Computed values

formula, case, theory, remark, result
2H-phase WSe2 (P63/mmc) with 2.08% Sb-for-Se substitution (dopant concentration 6.7×10²⁰ cm⁻³), "bulk layered material, ordered neutral dopants, lattice constants fixed at pristine r2SCAN+rVV10 values, SOC neglected", HSE06 on r2SCAN+rVV10 geometries, not checked against measurements; the sampled k-points may miss some valleys, depth of the Fermi level below the VBM 0.256 eV; conduction band minimum relative to the Fermi level 1.670 eV
P-site-doped BP (F-43m) with 6.7×10²⁰ C atoms per cm³ (1.56% of that sublattice), "periodic neutral impurities, r2SCAN lattice of the undoped host, spin-orbit coupling neglected", r2SCAN, not checked against measurements, penetration of the Fermi level into the valence band of the impurity-free host with as many holes in a uniform negative background 0.229 eV
Si (Fd-3m) substitutionally doped with 1.5×10²¹ cm⁻³ Be (3.12 at.%), "periodic neutral impurities, r2SCAN lattice of the undoped host, spin-orbit coupling neglected", HSE06 on r2SCAN geometries, not checked against measurements, valence band maximum minus Fermi energy for the pristine crystal with an equal number of holes in the rigid-band picture 0.602 eV; density of states at the Fermi energy for a rigid-band model of the pristine host with equal hole density 8.6e+21 per eV per cm³
P-site-doped GaP (F-43m) with 7.7×10²⁰ C atoms per cm³ (3.12% of that sublattice), "periodic neutral impurities, r2SCAN lattice of the undoped host, spin-orbit coupling neglected", r2SCAN, not checked against measurements, depth of the Fermi level below the VBM 0.208 eV; conduction band minimum relative to the Fermi level 2.063 eV
InSb (F-43m) with Si on 3.12% of the Sb sites (4.5×10²⁰ cm⁻³), "periodic array of neutral dopants, at the undoped r2SCAN+rVV10 lattice, no spin-orbit coupling", HSE06 on r2SCAN geometries, not checked against measurements, penetration of the Fermi level into the valence band of the impurity-free host with as many holes in a uniform negative background 0.205 eV
"Na-substituted ZnSe (F-43m, Zn-site dopant fraction 6.25%, dopant concentration 1.4×10²¹ cm⁻³)", "periodic neutral impurities, r2SCAN lattice of the undoped host, spin-orbit coupling neglected", TASK on r2SCAN geometries, not checked against measurements, valence band maximum minus Fermi energy for the pristine crystal with an equal number of holes in the rigid-band picture 0.228 eV; density of states at the Fermi energy for a rigid-band model of the pristine host with equal hole density 9.3e+21 per eV per cm³
2H-phase MoSe2 (P63/mmc) with 4.17% Zr-for-Mo substitution (dopant concentration 6.7×10²⁰ cm⁻³), "bulk layered material, ordered neutral dopants, lattice constants fixed at pristine r2SCAN+rVV10 values, SOC neglected", LAK on r2SCAN+rVV10 geometries, not checked against measurements, valence band maximum minus Fermi energy for the pristine crystal with an equal number of holes in the rigid-band picture 0.402 eV; density of states at the Fermi energy for a rigid-band model of the pristine host with equal hole density 8.9e+21 per eV per cm³
3C-SiC (F-43m) with Be on 1.56% of the Si sites (7.6×10²⁰ cm⁻³), "periodic array of neutral dopants, at the undoped r2SCAN lattice, site symmetry 3m, no spin-orbit coupling", LAK on r2SCAN geometries, "not checked against measurements; another form is close in energy, and other methods may prefer it", valence band maximum minus Fermi energy for the pristine crystal with an equal number of holes in the rigid-band picture 0.099 eV; density of states at the Fermi energy for a rigid-band model of the pristine host with equal hole density 1.1e+22 per eV per cm³
Ge (Fd-3m) substitutionally doped with 1.4×10²¹ cm⁻³ Be (3.12 at.%), "non-SOC calculation, ordered array of neutral impurities, host at its undoped r2SCAN lattice constants, conduction band edge defined at L", LAK on r2SCAN geometries, not checked against measurements, penetration of the Fermi level into the valence band of the impurity-free host with as many holes in a uniform negative background 0.712 eV
P-4m2 phase of InAlP2 in which beryllium substitutes for 12.5% of the aluminum atoms (1.4×10²¹ dopants per cm³), "non-SOC calculation, ordered alloy host at its undoped r2SCAN lattice constants, periodic neutral impurity array", HSE06 on r2SCAN geometries, not checked against measurements, penetration of the Fermi level into the valence band of the impurity-free host with as many holes in a uniform negative background 0.317 eV
"Cd-substituted AlP (F-43m, Al-site dopant fraction 6.25%, dopant concentration 1.5×10²¹ cm⁻³)", "periodic neutral impurities, r2SCAN lattice of the undoped host, spin-orbit coupling neglected", r2SCAN, not checked against measurements, penetration of the Fermi level into the valence band of the impurity-free host with as many holes in a uniform negative background 0.206 eV
Al-site-doped AlAs (F-43m) with 3.4×10²⁰ Mg atoms per cm³ (1.56% of that sublattice), "periodic neutral impurities, r2SCAN lattice of the undoped host, spin-orbit coupling neglected", TASK on r2SCAN geometries, not checked against measurements, penetration of the Fermi level into the valence band of the impurity-free host with as many holes in a uniform negative background 0.091 eV
"Ga-doped Si3Ge (P-4m2, 0.694% of Si sites substituted, 2.5×10²⁰ cm⁻³)", "ordered (non-random) alloy, ordered array of neutral dopants, site adjacent to 2 Si and 2 Ge atoms, undoped-host r2SCAN cell, site point group C2v, SOC off", r2SCAN, "not checked against measurements; another form is close in energy, and other methods may prefer it", valence band maximum minus Fermi energy for the pristine crystal with an equal number of holes in the rigid-band picture 0.147 eV; density of states at the Fermi energy for a rigid-band model of the pristine host with equal hole density 2.9e+21 per eV per cm³
SiGe (F-43m) with V on 3.12% of the Si sites (7.3×10²⁰ cm⁻³), "ordered alloy, periodic array of neutral dopants, at the undoped r2SCAN lattice, no spin-orbit coupling", TASK on r2SCAN geometries, not checked against measurements, valence band maximum minus Fermi energy for the pristine crystal with an equal number of holes in the rigid-band picture 0.329 eV; density of states at the Fermi energy for a rigid-band model of the pristine host with equal hole density 3.6e+21 per eV per cm³
"Si-substituted BAs (F-43m, As-site dopant fraction 6.25%, dopant concentration 2.3×10²¹ cm⁻³)", "periodic neutral impurities, r2SCAN lattice of the undoped host, spin-orbit coupling neglected", r2SCAN, not checked against measurements, valence band maximum minus Fermi energy for the pristine crystal with an equal number of holes in the rigid-band picture 0.596 eV; density of states at the Fermi energy for a rigid-band model of the pristine host with equal hole density 6.4e+21 per eV per cm³
"Mg-doped GaAlAs2 (P-4m2, 6.25% of Ga sites substituted, 6.8×10²⁰ cm⁻³)", "non-SOC calculation, ordered alloy host at its undoped r2SCAN lattice constants, periodic neutral impurity array", r2SCAN, not checked against measurements, penetration of the Fermi level into the valence band of the impurity-free host with as many holes in a uniform negative background 0.185 eV